DFT results

## U2Rh2In in No. 127
DFT-PBEsol results
density of states within about 0.2 eV of the Fermi level: 2.308 states/eV per atom
spin polarisation near the Fermi level: 51.22 %
largest spin moment on one atom: 1.218 μB

## Fe2P-type Pd2Si, -2% biaxial strain parallel to (11-20)
HISS results
density of states within about 0.2 eV of the Fermi level: 0.151 states/eV per atom
energy relative to the unstrained cell: 6.152 meV/atom
mean in-plane stress, positive in tension: -3.604 GPa

## Sr4AuCu3 in No. 25
DFT-r2SCAN results
density of states within about 0.2 eV of the Fermi level: 0.527 states/eV per atom

## IrCo5Ag2 in No. 38, ε_[001] = -0.5%, uniaxial
DFT-PBEsol results
density of states within about 0.2 eV of the Fermi level: 1.164 states/eV per atom
spin polarisation near the Fermi level: -65.43 %
largest spin moment on one atom: 1.854 μB
energy relative to the unstrained cell: 0.099 meV/atom
uniaxial stress, positive in tension: -0.662 GPa

## Sc2TiN3 in No. 164
TM results
density of states within about 0.2 eV of the Fermi level: 0.228 states/eV per atom

## TaNi2 in Cmmm
WC results
density of states within about 0.2 eV of the Fermi level: 1.193 states/eV per atom

## VGe2 in No. 139
HISS results
density of states within about 0.2 eV of the Fermi level: 0.298 states/eV per atom
mean Fermi velocity: 7.142 10⁵ m/s

## NbCuCo in No. 194
r2SCAN+rVV10 results
density of states within about 0.2 eV of the Fermi level: 0.671 states/eV per atom

## KLaNbTiO6 in No. 216
rev-vdW-DF2 results
density of states within about 0.2 eV of the Fermi level: 0.224 states/eV per atom

## MgLa2CoAu in No. 123
DFT-r2SCAN results
density of states within about 0.2 eV of the Fermi level: 0.575 states/eV per atom

## Mg2HfBiO6 in R3
r2SCAN+rVV10 results
remark: doubtful: the average over energy may be far from the value at the Fermi level itself, and can even change the other way
density of states within about 0.2 eV of the Fermi level: 0.484 states/eV per atom

## V2AlC MAX phase in P63/mmc, -0.8% biaxial strain in the (11-20) plane
vdW-DF2 results
density of states within about 0.2 eV of the Fermi level: 0.624 states/eV per atom
energy relative to the unstrained cell: 1.778 meV/atom
mean in-plane stress, positive in tension: -2.738 GPa